monoclinic ordered Cs0.4Li0.6Br in C2/m, (010)-oriented surface, 4.3 Å slab
functional: DFT (r2SCAN)
surface energy per unit area: 0.15 J m⁻²

TaNb2Mo5 in I4/mmm, (100) surface, 4.5 Å film
functional: DFT (r2SCAN)
surface energy per unit area: 2.86 J m⁻²

orthorhombic TiV6Mo5 in Cmmm, (010)-oriented surface, 12.9 Å slab
functional: PET-OMat-S (machine-learned potential)
surface energy per unit area: 2.55 J m⁻²

tetragonal Zr4ZnSb in P4/mcc, (101)-oriented surface, 4.3 Å slab
functional: DFT (r2SCAN)
surface energy per unit area: 1.42 J m⁻²

orthorhombic MoPd5 in Cmmm, (010)-oriented surface, 5.8 Å slab
functional: DFT (LDA)
remark: doubtful: it includes the strain energy of another functional's geometry
surface energy per unit area: 1.94 J m⁻²

rhombohedral Sc3S2 in R-3m, (11-20)-oriented surface, 3.6 Å slab
functional: DFT (r2SCAN)
surface energy per unit area: 1.23 J m⁻²

monoclinic Rb2CdSbH in P21/m, (010)-oriented surface, 4.7 Å slab
functional: vdW-DF2
remark: doubtful: it includes the strain energy of another functional's geometry
surface energy per unit area: 0.28 J m⁻²

tetragonal Zr2Sn in I4/mcm, (101)-oriented surface, 10.9 Å slab
functional: DFT-PBEsol
surface energy per unit area: 1.64 J m⁻²